{"formula": "MgZnNiPtS4", "sg": "P4/nmm, tetragonal", "xc": "r2SCAN+rVV10", "ρ [g/cm³]": 6.07, "E_hull (compound itself excluded from the hull) [meV per atom]": 171, "crystal binding energy relative to isolated atoms [eV atom⁻¹]": 4.11, "density of states at the Fermi energy [per eV per atom]": 0.22}
{"formula": "AuGeN", "sg": "Pca21, orthorhombic", "xc": "DFT (r2SCAN)", "ρ [g/cm³]": 10.00, "E_hull (compound itself excluded from the hull) [meV per atom]": 147, "crystal binding energy relative to isolated atoms [eV atom⁻¹]": 3.98, "density of states at the Fermi energy [per eV per atom]": 0.02}
{"formula": "Mg14AlCr3O6(CO3)14", "sg": "R3, rhombohedral", "xc": "DFT (r2SCAN)", "ρ [g/cm³]": 3.22, "E_hull (compound itself excluded from the hull) [meV per atom]": 26, "crystal binding energy relative to isolated atoms [eV atom⁻¹]": 5.75}
{"formula": "CoCu2GeAs3", "sg": "P-1, triclinic", "xc": "r2SCAN+rVV10", "ρ [g/cm³]": 7.29, "E_hull (compound itself excluded from the hull) [meV per atom]": 102, "crystal binding energy relative to isolated atoms [eV atom⁻¹]": 3.86, "density of states at the Fermi energy [per eV per atom]": 0.22}
{"formula": "Ni2WO4(O2)", "sg": "Pc, monoclinic", "xc": "r2SCAN+U", "ρ [g/cm³]": 7.13, "E_hull (compound itself excluded from the hull) [meV per atom]": 49}
{"formula": "Sr7LaGe2V6O24", "sg": "R-3m, rhombohedral", "xc": "DFT (PBEsol)", "ρ [g/cm³]": 5.90, "E_hull (compound itself excluded from the hull) [meV per atom]": 48, "density of states at the Fermi energy [per eV per atom]": 0.31}
{"formula": "CaMg3Nb5", "sg": "Cm, monoclinic", "xc": "DFT (r2SCAN)", "ρ [g/cm³]": 4.90, "E_hull (compound itself excluded from the hull) [meV per atom]": 56, "crystal binding energy relative to isolated atoms [eV atom⁻¹]": 4.36, "density of states at the Fermi energy [per eV per atom]": 0.95}
{"formula": "Tb2Fe2Si2C", "sg": "C2/m, monoclinic", "xc": "DFT (r2SCAN)", "ρ [g/cm³]": 7.50, "E_hull (compound itself excluded from the hull) [meV per atom]": -43, "density of states at the Fermi energy [per eV per atom]": 0.33}
{"formula": "Y2MnBBi", "sg": "C2, monoclinic", "xc": "r2SCAN+rVV10", "ρ [g/cm³]": 7.00, "E_hull (compound itself excluded from the hull) [meV per atom]": 68, "crystal binding energy relative to isolated atoms [eV atom⁻¹]": 4.83, "density of states at the Fermi energy [per eV per atom]": 0.41}
{"formula": "YCoMnF7", "sg": "P212121, orthorhombic", "xc": "r2SCAN+U", "ρ [g/cm³]": 4.45}
{"formula": "SrSn6", "sg": "R-3m, rhombohedral", "case": "no spin", "xc": "r2SCAN+rVV10", "ρ [g/cm³]": 5.49, "crystal binding energy relative to isolated atoms [eV atom⁻¹]": 3.48, "density of states at the Fermi energy [per eV per atom]": 0.049}
{"formula": "IrWSe5", "sg": "P1", "case": "no spin", "xc": "r2SCAN+rVV10", "ρ [g/cm³]": 8.38, "crystal binding energy relative to isolated atoms [eV atom⁻¹]": 4.62, "density of states at the Fermi energy [per eV per atom]": 0.181}
{"formula": "KNa2NiO2", "sg": "I4/mmm, tetragonal", "xc": "DFT (r2SCAN)", "ρ [g/cm³]": 3.01, "E_hull (compound itself excluded from the hull) [meV per atom]": 18, "crystal binding energy relative to isolated atoms [eV atom⁻¹]": 3.44}
{"formula": "Al5RuO9", "sg": "P321, trigonal", "xc": "DFT (r2SCAN)", "ρ [g/cm³]": 4.76, "E_hull (compound itself excluded from the hull) [meV per atom]": 52, "crystal binding energy relative to isolated atoms [eV atom⁻¹]": 6.21}
{"formula": "Ga3SbTe3", "sg": "R3m, rhombohedral", "xc": "r2SCAN+rVV10", "ρ [g/cm³]": 5.63, "E_hull (compound itself excluded from the hull) [meV per atom]": 42, "crystal binding energy relative to isolated atoms [eV atom⁻¹]": 3.09}
{"formula": "HfO(NO3)2", "sg": "C2/c, monoclinic", "xc": "r2SCAN+rVV10", "ρ [g/cm³]": 3.92, "E_hull (compound itself excluded from the hull) [meV per atom]": 76, "crystal binding energy relative to isolated atoms [eV atom⁻¹]": 4.88}
{"formula": "Y6O8(O2)", "sg": "P-3m1", "xc": "DFT (r2SCAN)", "ρ [g/cm³]": 5.31, "E_hull (compound itself excluded from the hull) [meV per atom]": 83, "crystal binding energy relative to isolated atoms [eV atom⁻¹]": 6.87}
{"formula": "SbSe2", "sg": "C2/m, monoclinic", "xc": "r2SCAN+rVV10", "ρ [g/cm³]": 5.57, "crystal binding energy relative to isolated atoms [eV atom⁻¹]": 2.94}
{"formula": "FePd2ZnP", "sg": "P4/nmm, tetragonal", "xc": "DFT (r2SCAN)", "ρ [g/cm³]": 8.64, "E_hull (compound itself excluded from the hull) [meV per atom]": 78, "crystal binding energy relative to isolated atoms [eV atom⁻¹]": 3.97, "density of states at the Fermi energy [per eV per atom]": 0.44}
{"formula": "ScFe6Si6", "sg": "P6/mmm", "xc": "DFT (PBEsol)", "ρ [g/cm³]": 5.89, "E_hull (compound itself excluded from the hull) [meV per atom]": 76, "density of states at the Fermi energy [per eV per atom]": 0.70}
{"formula": "PdPt7", "sg": "Fm-3m, cubic", "case": "no spin", "xc": "DFT (r2SCAN)", "ρ [g/cm³]": 20.08, "crystal binding energy relative to isolated atoms [eV atom⁻¹]": 5.50, "density of states at the Fermi energy [per eV per atom]": 1.894}
{"formula": "WGa9", "sg": "P4/nmm, tetragonal", "xc": "DFT (r2SCAN)", "ρ [g/cm³]": 7.17, "E_hull (compound itself excluded from the hull) [meV per atom]": 92, "crystal binding energy relative to isolated atoms [eV atom⁻¹]": 3.30, "density of states at the Fermi energy [per eV per atom]": 0.23}
{"formula": "Mg2Nb3W5", "sg": "P4/nmm, tetragonal", "xc": "DFT (r2SCAN)", "ρ [g/cm³]": 11.66, "E_hull (compound itself excluded from the hull) [meV per atom]": 22, "crystal binding energy relative to isolated atoms [eV atom⁻¹]": 6.28, "density of states at the Fermi energy [per eV per atom]": 0.48}
{"formula": "TeS2", "sg": "P-3m1, trigonal", "xc": "r2SCAN+D4", "ρ [g/cm³]": 4.29, "E_hull (compound itself excluded from the hull) [meV per atom]": 95}